DFT results

Q: What does DFT (r2SCAN) give for a Ga atom (neighbours O at 1.82, 1.84 and 1.84 Å; nearest metal Ga at 2.90 Å; 1.74 Å from the defect) with the most spin in its sphere at an O vacancy (charge +1; the missing O was bonded to 1 In and 2 Ga; nearest metals Ga at 1.7 Å, In at 2.1 Å, Ga at 2.1 Å, Ga at 3.2 Å and In at 3.2 Å) in amorphous InGaO_x (In/Ga = 3/1) (remark: a learned potential made the glass; this form is never the stable one in HSE06)?
A: The net s spin on the atom (in its PAW sphere) is 0.075 electrons, the net p spin on the atom (in its PAW sphere) is 0.099 electrons and the net d spin on the atom (in its PAW sphere) is 0.010 electrons.

Task: estimate the HSE06 on r²SCAN+rVV10 geometries result for ZrO$_{2}$:Ba (Pca2₁, 3.12% cation-site substitution, 1.56% of O sites vacant for charge balance) (unstressed, one Zr$_{31}$BaO$_{63}$ SQS, +P to −P along the lowest unconstrained path located, 32 f.u. switched) (remark: not checked against measurements).
Answer: switching barrier 41.3 meV per formula unit